We ran r2SCAN-D4//ωB97X-D3(BJ) on the product complex of the gas-phase reaction Ru(C2H5)Cp(CO)2 + SiH(OSiH3)3 → RuH(C2H5)(CO)2 + Si(OSiH3)3(cyclo[CHCHCHCHCH]) (singlet; second reactant: a molecular model of a hydride; surface modeled: silica) (remark: not checked against measurements) and found that its enthalpy at 298 K relative to the separated reactants is 67.0 kJ/mol.
When the reactant complex of the gas-phase ligand exchange Ta(CH3)2Br3 + Al(CH3)3 → Ta(CH3)3Br2 + Al(CH3)2Br (singlet) is calculated with PW6B95-D3(BJ)//ωB97X-D3(BJ) (remark: not checked against measurements), the enthalpy at 298 K relative to the separated reactants is -33.0 kJ/mol.
When an intermediate of the gas-phase ligand exchange Co(Me-amd)2 + BH3 → CoH(Me-amd) + BH2N(C(CH3)(NCH3))(CH3) (quartet, with both the old and the new bonds; Me-amd: N,N'-dimethylacetamidinate) is calculated with PBE0-D3(BJ)//ωB97X-D3(BJ) (remark: not checked against measurements), the enthalpy at 298 K relative to the separated reactants is -244.7 kJ/mol.
When the pre-reaction complex of the gas-phase ligand exchange MoCl₅ + In(CH₃)₃ → Mo(CH₃)Cl₄ + In(CH₃)₂Cl (doublet state) is calculated with r2SCAN-D4//ωB97X-D3(BJ) (remark: not checked against measurements), the enthalpy at 298 K relative to the separated reactants is -34.2 kJ/mol.